rev-vdW-DF2 run on bare monoclinic HfO2(-111), band of the Si-O stretch of O bonded to two Hf and Si (mixed with the skeletal bend at Si bonded to three C and O; one mode per cell) at the reacting site after the step SiMe3(NMe2) → SiMe3* + NMe2*, 1.3 nm² cell (remark: not checked against measurements; the product may have lower forms) finished: IR band intensity per simulation cell (electric field along the surface normal) = 120 km/mol
ωB97X-D3(BJ) run on gaseous NbCl5(PH3)⁻, doublet, anion of: pentachloro(phosphine)niobium finished: charge on the Nb atom from Hirshfeld population analysis (HPA) = 0.49 e, least positive chlorine partial atomic charge (Hirshfeld) = -0.36 e, most positive Hirshfeld charge on a single Cl atom = -0.28 e, net Hirshfeld charge of the phosphine fragment = 0.11 e, integrated spin density on the Nb atom (Hirshfeld partitioning) = 0.77, lowest spin population on an individual chlorine atom from Hirshfeld analysis = 0.00
r²SCAN on r²SCAN+rVV10 geometries run on a free-standing (100) film of 6 cation layers cut from brookite (Pbca) TiO2, indexed on a 9.2 × 5.4 × 5.1 Å cell, with 1 HCl taken up on each face per 28 Å² cell (remark: not checked against measurements; these methods wrongly put other TiO2 phases below rutile) finished: E_rel (refs. bulk P42/mnm rutile and free HCl, 0 K) = 100.6 meV per cation, relative energy of the corresponding bulk phase (bulk rutile, P42/mnm, taken as zero) = -28.7 meV per cation
DFT (PBEsol) run on anatase TiO₂ co-doped with 1 Ca substituting for Ti and 2 interstitial H per 16 formula units, lowest-energy config. found, stress σ = 0, s.g. C2 (remark: not checked against measurements) finished: lowest non-acoustic phonon frequency at the gamma point (50-atom cell, LO-TO splitting omitted) = 64 cm-1, highest optical phonon frequency at q = 0 (50-atom cell, no non-analytical correction) = 3450 cm-1
PBEsol + Boltzmann transport with a constant mean free path run on osmium digermanide (C2/m, monoclinic), r2SCAN-relaxed structure, b < c < a (remark: the same calculation in r2SCAN missed its lab check; it has a gap, or nearly one, in some functional, so may be no metal; a component's sign depends on the scattering that is assumed; so anisotropic that a polycrystal's value can lie far from the mean) finished: direction-averaged initial slope dρ_H/dB of the ordinary Hall resistivity at 295 K (negative if electron-like) = -2.09 ×10⁻¹⁰ m³/C
r²SCAN+rVV10 run on clean W(110), tetrakis(dimethylamido)hafnium adsorbed on a full inhibitor layer of pyridine (bound by pyridine → C5H4N* + ½ H2; 4.7 per nm²), supercell area of 1.48 nm² finished: closest-contact distance r_min from adsorbate H to inhibitor H = 2.14 angstrom, Δz of the precursor's Hf from the undisturbed layer's top heavy atom, positive above it = 3.8 angstrom, net Bader charge of the adsorbed molecule = 0.01 e
r2SCAN meta-GGA run on N₂ molecule at an interstitial site in amorphous InGaZnO with an In:Ga:Zn ratio of 2:2:1, charge 0, as an N2 molecule, with N bonded to In at 2.61 Å, and N bonded to no metal (remark: a learned potential made the glass) finished: bond length d(N-N) = 1.097 angstrom, highest harmonic wavenumber of the defect with the host atoms frozen = 2349 cm-1, mean q_Bader of that N = -0.06 e
DD-PBE0 run on O-site N dopant in a-In₂O₃, in place of an O atom that was bonded to four In atoms at 2.10, 2.18, 2.21 and 2.22 Å (remark: a learned potential made the glass; not checked against measurements, and a related check on crystals missed; a single hole may be bound too weakly; one site in one model) finished: effective two-electron correlation energy (U_eff) = -0.53 eV
HSE06 on r²SCAN geometries run on amorphous InGaZnO₄ generated with a cooling rate of 270 K/ps, Ga atom (bonded to 4 O; 3.32 Å from the defect) at an O vacancy holding one H (charge +1; as H on metal; the missing O was bonded to 2 In, 1 Ga and 1 Zn; nearest metals Ga at 1.8 Å, Zn at 2.2 Å, In at 2.6 Å, In at 2.8 Å and Ga at 3.3 Å) (remark: such values missed their lab check; a learned potential made the glass) finished: nuclear quadrupole coupling constant C_Q of ⁷¹Ga = 14.1 MHz
r²SCAN+rVV10 run on polar orthorhombic (Pca21) Hf₀.₅Zr₀.₅O₂ with La on 6.25% of the cation sites and compensating vacancies on 1.56% of the O sites, (111) film, +2% epitaxial strain, one Hf₁₅Zr₁₅La₂O₆₃ SQS supercell (remark: not checked against measurements) finished: a-axis lattice parameter = 5.323 angstrom, b lattice parameter = 5.109 angstrom, c-axis length = 5.141 angstrom
rev-vdW-DF2 run on dissociation of adsorbed SiCl₃F into SiCl₃* and F* on Si-terminated TaSi₂(101̄2) (remark: this method missed its lab check; the saddle is mainly another motion than the bond's breaking) finished: activation energy (Ea) relative to the adsorbed reactant state = 0.64 eV, ETS relative to the gas-phase reactant = 0.24 eV
r²SCAN + Boltzmann transport with a constant mean free path run on IrHfGe (Pnma, orthorhombic), crystal structure from r2SCAN, cell edges b, a, c in order of increasing length (remark: not checked against measurements) finished: Δρ⊥/ρ0 (orbital, averaged over three axes, Bλ = 100 T·nm) = 1.0 %, Δρ⊥/ρ0 (orbital, averaged over three axes, Bλ = 1000 T·nm) = 33 %, relative resistivity change from orbital motion in a longitudinal magnetic field, averaged over three axes at Bℓ = 100 T nm = 0.76 %, relative resistivity change from orbital motion in a longitudinal magnetic field, averaged over three axes at Bℓ = 1000 T nm = 20 %
r2SCAN meta-GGA run on Rh-substituting Ru at the [001] symmetric tilt Σ5 (310) grain boundary in CsCl-type RhAl, solute replacing Rh at 2.1 Å from the GB plane, coverage of 1 atom per 0.84 nm² (remark: not checked against measurements) finished: E_seg relative to a substitutional site in bulk RhAl (negative if bound) = 0.37 eV
r²SCAN + SOC run on GaHf₂ (I4/mcm, tetragonal), r2SCAN-relaxed structure finished: vF (Fermi-surface average) = 4.15 ×10⁵ m/s
r2SCAN meta-GGA run on a-InZnO (In:Zn = 1:1), O atom (bonded to 2 In and 2 Zn; 3.83 Å from the defect) at interstitial H (charge +1; as a hydroxyl; nearest metals In at 2.6 Å, Zn at 2.6 Å, In at 2.7 Å, In at 2.9 Å and In at 3.0 Å) (remark: such values missed their lab check; a learned potential made the glass; includes a lasting rearrangement of the glass) finished: C_Q (e²qQ/h) of ¹⁷O = -2.55 MHz, quadrupole asymmetry parameter η = 0.64
r2SCAN meta-GGA run on 4H-SiC (P63mc) with Al on 6.25% of the C sites (3.0×10²¹ cm⁻³), periodic array of neutral dopants, site beside 4 Si (hexagonal), at the undoped r2SCAN lattice, site symmetry 3m, no spin-orbit coupling (remark: not checked against measurements; another form is close in energy, and other methods may prefer it) finished: doping-induced energy shift of the lowest VBM sublevel, majority spin = -0.276 eV, spectral weight, lowest split VBM level (majority spin) = 70 %, shift of the second-lowest majority-spin VBM-derived level upon doping = 2.439 eV, majority-spin spectral weight carried by the second-lowest level arising from the splitting of the valence band maximum (VBM) = 11 %, shift on doping of the third-lowest level into which the valence band edge splits (majority spin) = 2.994 eV, spectral weight of the third-lowest level into which the valence band edge splits (majority spin) = 8 %
PBEsol on HSE06 geometries run on α-quartz silicon dioxide (P3₂21, trigonal), Ir incorporated on the Si sublattice, charge +2, spin 1/2, about C2 symmetry, nucleus: O with 1 Si at 1.74 Å and 1 Ir at 1.80 Å, 1.8 Å from the atom with the most spin, mean of 2 alike finished: ¹⁷O isotropic hyperfine coupling constant = -6.66 MHz, electron–nuclear dipolar coupling constant T for ¹⁷O (A∥ = A_iso + 2T) = -23.9 MHz, CQ(¹⁷O) = -7.93 MHz, atomic spin population (Voronoi partitioning) = 0.137 electrons
scalar-relativistic CCSD(T) run on pair of neutral Na and Nb atoms in vacuum, energies in the center-of-mass system, classical scattering by the repulsive branch of the lowest state identified (remark: not checked against measurements; less sure, as one determinant describes the pair poorly) finished: diffusion cross-section Q⁽¹⁾ at E = 100 eV = 3.44 Å², diffusion cross-section Q⁽¹⁾ at E = 300 eV = 1.90 Å², diffusion cross-section Q⁽¹⁾ at E = 1000 eV = 0.948 Å², diffusion cross-section Q⁽¹⁾ at E = 3000 eV = 0.441 Å²
scalar-relativistic r²SCAN run on an isolated pair of neutral C and Cd atoms, lowest electronic state found, spin-unrestricted finished: number of unpaired electrons (nα − nβ) at r = 1.6 Å = 2, number of unpaired electrons (nα − nβ) at r = 1.8 Å = 2
rev-vdW-DF2 run on Br substituting for one Ta atom at a depth of 4.0 Å in Al-terminated Al₃Ta(110), Br displaced from the lattice site after relaxation (remark: this method missed its lab check on pure metals) finished: formation energy of substitutional Br on the Ta site relative to HBr(g) − 1/2 H₂(g) and Ta(s) = 3.05 eV
HSE06 hybrid DFT run on 4H-silicon carbide (P6₃mc, hexagonal), Cu incorporated on the C sublattice, site 2a, first shell 4 × Si at 1.89 Å on average, μi = μi(elemental) (remark: not checked against measurements) finished: energy of formation for net charge -1 with the electron chemical potential at the VBM = 9.34 eV, energy of formation for net charge -2 with the electron chemical potential at the VBM = 12.38 eV
PBEsol ΔSCF on HSE06 geometries run on SiO₂ on Si₀.₇₅Ge₀.₂₅(001) pseudomorphic to Si, O atom (bonded to 2 Si at 1.62 Å with an angle of 148°; 2.4 Å from the defect's centre; 5.5 Å into the amorphous SiO2 from the interface) at an O vacancy (charge 0; 4.5 Å into the amorphous SiO2 from the interface) in a stack (remark: atoms' shifts narrowly missed their lab check; one small model of the interface; the alloy is an ordered stand-in) finished: O 1s CLS vs. the same atom with the defect absent = -0.11 eV, initial-state part of the defect-induced O 1s BE shift (same atom, with vs. without the defect) = 0.13 eV, final-state contribution to the O 1s core-level shift relative to the same atom without the defect = -0.24 eV
r²SCAN + SOC run on Al₈Cu₄Y (I4/mmm, tetragonal), r2SCAN-relaxed structure finished: vF (Fermi-surface average) = 7.12 ×10⁵ m/s
TASK on r²SCAN geometries run on monoclinic β-Ga₂O₃ (C2/m) with 1.67% of the Ga atoms replaced by W (6.3×10²⁰ cm⁻³), dopants: neutral and periodic, site neighbors: 6 O, lattice: undoped r2SCAN, site symmetry: m, SOC: off (remark: not checked against measurements) finished: cell volume times rms matrix element of the dopant potential between conduction states separated by 0.56 Å⁻¹ and lying 0.92 eV from the band edge = 40 eV Å³
r2SCAN meta-GGA run on amorphous indium gallium zinc oxide with an atomic ratio of In:Ga:Zn = 5:1:6, 12 O atoms (those within 4 Å of the defect) at an O vacancy holding one H (charge +1; as H on metal; the missing O was bonded to 1 In and 3 Zn; nearest metals Zn at 1.8 Å, In at 2.1 Å, Zn at 2.4 Å, Zn at 2.4 Å and In at 3.6 Å) (remark: not checked against measurements; a learned potential made the glass; without the cell's charged background, about 0.2 eV higher per unit of positive charge) finished: site-averaged initial-state O 1s CLBE shift relative to the same sites without the defect = 0.16 eV
r²SCAN-D4//PBE0-D3(BJ) run on gas-phase reaction GeMe3(GeH3) → GeMe3 + GeH3 finished: bond dissociation energy at 298 K (as an enthalpy) = 279.8 kJ/mol
r2SCAN meta-GGA run on Ru on Hf's site in a stack of amorphous HfO2 between Ru(0001) electrodes, 2.1 Å from the electrode's outer plane at interface 1, at a site bonded to 5 O + 3 Ru, 10.5×10¹³ per cm² (remark: one site in one model; includes another atom's leaving its site) finished: Bader electron transfer from the defect to the electrode = -1.14, shortest bond distance from the Ru atom, to a neighboring O = 2 angstrom, charge state of the Ru atom by Bader charge partitioning = 0.73 e
rev-vdW-DF2 run on parallel-stacked PtS₂ (top)/HfS₂ (bottom) bilayer in the AbC AbC configuration, anion positions in capital letters, lowest plane first, strained to remove the lattice mismatch (remark: not checked against measurements) finished: E_VBM − E_vac (top side) = -6.354 eV, conduction band minimum relative to the top vacuum level = -5.526 eV
scalar-relativistic r²SCAN run on pair of neutral Ru and Xe atoms in vacuum, lowest of the calculated electronic states finished: energy of the next electron configuration found above the lowest at 2.2 Å separation = 0.09 eV, energy of the next electron configuration found above the lowest at 2.4 Å separation = 0.04 eV, energy of the next electron configuration found above the lowest at 2.6 Å separation = 0.09 eV, energy of the next electron configuration found above the lowest at 2.8 Å separation = 0.11 eV, energy of the next electron configuration found above the lowest at 3 Å separation = 0.09 eV, energy of the next electron configuration found above the lowest at 3.25 Å separation = 0.06 eV
harmonic transition-state theory on RPBE//rev-vdW-DF2 run on Mo(HN(CH₃)₂)(NH)* → Mo(NH)* + HN(CH₃)₂* on the Mo/N-terminated β-Mo₂N(001) surface finished: log10 of the forward rate coefficient in s⁻¹ at 200 °C = -0.3, log10 of the forward rate coefficient in s⁻¹ at 300 °C = 2.0, log10 of the forward rate coefficient in s⁻¹ at 400 °C = 3.7
transition-state theory with Eckart tunneling on ωB97M-V//ωB97X-D3(BJ) run on gas-phase silylation Cu(hfac)(vtms) + SiH4 → Cu(SiH3)(vtms) + Hhfac, Hhfac: hexafluoroacetylacetone (enol), hfac: hexafluoroacetylacetonate, vtms: vinyltrimethylsilane, SiC5H12 (remark: not checked against measurements) finished: log₁₀ reaction probability per collision (100 °C, high-pressure limit) = -23.4, log₁₀ reaction probability per collision (200 °C, high-pressure limit) = -19.2, log₁₀ reaction probability per collision (300 °C, high-pressure limit) = -16.5, log₁₀ reaction probability per collision (400 °C, high-pressure limit) = -14.6
r²SCAN+rVV10 with PBEsol's Born charges and ε∞ run on rock-salt MgO with 3 Be for Mg in 16 formula units, one quasi-random cell, stress-free, space group P1, pseudocubic axes a ≤ b ≤ c, single domain at 0 K and fixed strain (remark: not checked against measurements; r2SCAN+rVV10 misses the rise in permittivity seen in real (Be,Mg)O films) finished: ΔD/(ε0 ΔE) along b between E = ±1 MV/cm = 10.2, induced dipole moment per unit volume along b at 1 MV/cm (dielectrically stiffer sense) = 0.81 μC cm⁻², stored energy density ∫E dP from 0 to 1 MV/cm along b, on the stiffer side of the P–E curve = 0.40 J/cm³, field-induced polarization at 1 MV/cm along b in the softer sense = 0.81 μC cm⁻², b-axis energy storage density (ESD) at 1 MV/cm in the softer sense = 0.41 J/cm³